{"formula": "hydroxylated α-Al2O3(0001) surface bearing 15.3 bridging OH per nm²", "case": "reaction O-H* + GeBr4 → O-GeBr3* + HBr (first ligand exchange), 1.37 nm² surface cell", "xc": "r²SCAN+rVV10", "ε_HOMO of the starting slab relative to the vacuum level [eV]": -5.57, "slab LUMO energy relative to vacuum before the reaction step [eV]": -0.60, "top of the slab's occupied states referenced to vacuum after the step once any gaseous product has left [eV]": -6.10, "post-reaction slab LUMO (vs. vacuum, any volatile product removed) [eV]": -3.30}
{"formula": "α-cristobalite SiO2(101) surface with 4.9 single silanol groups/nm²", "case": "reaction Zn-O-H* + ZrCl4 → Zn-O-ZrCl3* + HCl (next cycle's ligand exchange; following O-H* + ZnMe2 → O-ZnMe* + CH4 and then O-ZnMe* + H2O → O-Zn(OH)* + CH4; the grafted Zn is bonded to one O and one OH of the surface), 1.63 nm² surface cell", "xc": "r²SCAN+rVV10", "top of the slab's occupied states referenced to vacuum after the step once any gaseous product has left [eV]": -8.00, "post-reaction slab LUMO (vs. vacuum, any volatile product removed) [eV]": -2.94, "reaction-induced change in the cell's outward surface dipole, with any gaseous byproduct removed, relative to the surface before the step [e Å]": -0.23}
{"formula": "H-terminated Ge(100)-(2×1) (one H per dimer atom)", "case": "etch step F2(g) → F (on a further Ge) + F (on the site's own Ge), with none of the surface's bonds parted, though Ge-Ge is stretched to 3.0 Å (the first reaction of F2 near the Ge-Ge back bond of (*Ge)2GeF2; once the site has reacted with 1 HF), 1.28 nm² supercell", "xc": "r²SCAN+rVV10", "remark": "its k-points omit Γ, so the gap may be too wide", "position of the slab's highest filled level prior to reaction, with the vacuum level set to zero [eV]": -5.26, "lowest unoccupied level of the slab relative to the vacuum level before reaction [eV]": -3.79}
{"formula": "hydroxylated monoclinic ZrO2(001) surface bearing 7.5 bridging OH per nm²", "case": "reaction O-Zr(NMe2)3* + H2O → O-Zr(NMe2)2(OH)* + HNMe2 (co-reactant's ligand exchange; following O-H* + Zr(NMe2)4 → O-Zr(NMe2)3* + HNMe2; the grafted Zr is bonded to two O and one OH of the surface), 1.07 nm² surface cell", "xc": "r²SCAN+rVV10", "top of the slab's occupied states referenced to vacuum after the step once any gaseous product has left [eV]": -5.25, "post-reaction slab LUMO (vs. vacuum, any volatile product removed) [eV]": -2.08, "reaction-induced change in the cell's outward surface dipole, with any gaseous byproduct removed, relative to the surface before the step [e Å]": 0.10}
{"formula": "β-Si3N4(0001) surface with 6.0 NH2/nm² and 6.0 NH/nm²", "case": "reaction N-H* + In(acac)3 → N-In(acac)2* + Hacac (first ligand exchange), 1.50 nm² surface cell", "xc": "r²SCAN+rVV10", "ε_HOMO of the starting slab relative to the vacuum level [eV]": -4.24, "slab LUMO energy relative to vacuum before the reaction step [eV]": -0.54, "top of the slab's occupied states referenced to vacuum after the step once any gaseous product has left [eV]": -3.82, "post-reaction slab LUMO (vs. vacuum, any volatile product removed) [eV]": -1.93}
{"formula": "Si0.5Ge0.5(100), with OH on each dimer's Si and H on its Ge, on alternate sides of the row", "case": "etch step (*Ge)2(*GeH)Si(OH) + HCl(g) → (*Ge)(*GeH)SiCl(OH) + *GeH (HCl breaking the Si-Ge back bond), at the Si that starts bonded to O at 1.66, Ge at 2.38, Ge at 2.39 and Ge at 2.46 Å, whose 2.39 Å bond breaks, 1.22 nm² cell", "xc": "r²SCAN+rVV10", "remark": "its k-points omit Γ, so the gap may be too wide; one random arrangement of the alloy", "position of the slab's highest filled level prior to reaction, with the vacuum level set to zero [eV]": -4.72, "lowest unoccupied level of the slab relative to the vacuum level before reaction [eV]": -3.23, "top of the slab's occupied states relative to vacuum at the end of the step, with any evolved gas removed [eV]": -5.03, "E_LUMO of the reacted slab (E_vac = 0, any gas product removed) [eV]": -3.43}
{"formula": "HfO2 (amorphous, OH coverage 6.7 nm⁻²)", "case": "reaction O-AlCl2* + H2O → O-AlCl(OH)* + HCl (co-reactant's ligand exchange; following O-H* + AlCl3 → O-AlCl2* + HCl; the grafted Al is bonded to one O and one OH of the surface), 1.19 nm² surface cell", "xc": "r²SCAN+rVV10", "remark": "one patch of a glass that a learned potential made", "ε_HOMO of the starting slab relative to the vacuum level [eV]": -6.61, "slab LUMO energy relative to vacuum before the reaction step [eV]": -2.35, "top of the slab's occupied states referenced to vacuum after the step once any gaseous product has left [eV]": -6.16, "post-reaction slab LUMO (vs. vacuum, any volatile product removed) [eV]": -1.90}
{"formula": "uncovered (010) surface of beta-phase Ga2O3", "case": "etch step *Ga + *OH + HF(g) → *Ga-F + H2O(g) (HF turning OH into H2O; once the site has reacted with 1 HF), 1.37 nm² supercell", "xc": "r²SCAN+rVV10", "remark": "the surface is metastable, as it has a lower form", "position of the slab's highest filled level prior to reaction, with the vacuum level set to zero [eV]": -6.53, "lowest unoccupied level of the slab relative to the vacuum level before reaction [eV]": -4.67, "change Δp in the outward component of the cell's electric dipole moment from the starting surface to the activated complex [e Å]": -0.08}